Formula, Symmetry, Case, Theory, Remark, Result
PtIn6Ga2O8, Fm-3m, -, DFT (r2SCAN), -, density ρ 7.58 g/cm3; E_hull (compound itself excluded from the hull) -36 meV per atom; cohesive energy of the solid 4.52 eV atom⁻¹
Mg4RhAg3, Im-3m, -, DFT (r2SCAN), -, shear modulus of elasticity 26 GPa; modulus of elasticity in tension 71 GPa
In15MoTe8S16, Cm, -, HSEsol, the magnetic order is undecided, magnetic moment per atom 0.07 μB/atom
Ba4GeP4, P-43n, (100) facet, r2SCAN+rVV10, may be polar, γ_surf 0.59 J/m2